DFT results

Task: estimate the rev-vdW-DF2//r2SCAN+rVV10 result for the ligand transfer F* + SiCl4 → Cl* + SiFCl3, which hands Cl to a top Li atom (originally bonded to 5 F) on LiF(100) slab (1.18 nm² supercell) (remark: r2SCAN+rVV10 missed its lab check on barriers; a higher saddle may lie on the way; a lower path may exist; the saddle covers only a later part of the step; the saddle covers only part of the step).
Answer: reverse barrier (from the adsorbed products) 1.09 eV

Q: What does rev-vdW-DF2 give for the band of the C-C stretch of CH bonded to two C and Hf (the lower in wavenumber of 2 such; one mode per cell) at the reacting site after the step O-Hf(C5H5)(NMe2)(OH)* + H2O → O-Hf(C5H5)(OH)2* + HNMe2 (earlier: HfCp(NMe2)3 binds at O-H and loses NMe2 as HNMe2, then H2O replaces the grafted group's NMe2 with OH, releasing HNMe2) on α-cristobalite SiO$_{2}$(101) slab bearing 4.9 single silanols (≡Si-OH) per square nanometer of surface (1.6 nm² surface cell) (remark: such values missed their lab check in r2SCAN+rVV10; the product may have lower forms)?
A: The harmonic wavenumber is 1121 cm-1.